Calculated properties

wurtzite AlN, B–Zr complex (B_Al–Zr_Al), charge -1, spin 1, about Cs symmetry, nucleus: N with 3 Al at 1.83 to 1.85 Å and 1 Zr at 2.40 Å, 2.4 Å from the atom with the most spin by r2SCAN on HSE06 geometries (remark: sensitive to the k-mesh) => quadrupole coupling eQVzz/h of ¹⁴N 0.18 MHz, net spin on the atom (in its Voronoi cell) 0.102 electrons
Hf2Si2O5N2 (amorphous), reaction Si-N + HBr → Si-Br + H-N of one molecule with one Si-N bond, at one 1.78 Å bond picked for a low product and as typical, with the attacked Si bonded to 3 O and 1 N, and the leaving N to 3 Si at angles of 116° and 120° to the bond by PBE0-D3(BJ) on r2SCAN+rVV10 geometries (remark: the same calculation in r2SCAN+rVV10 missed its lab check on reaction energies; a learned potential made the glass; the search is unsure in glasses with a metal; the molecule falls apart with next to no barrier) => reaction energy (from the free gas and the empty glass, negative if favourable) -0.77 eV